Computed values

Co2AgCuSn4 (space group P2/m) | DFT-PBEsol | mean interatomic distance between cobalt and its 8 nearest neighbouring atoms: 2.585 Å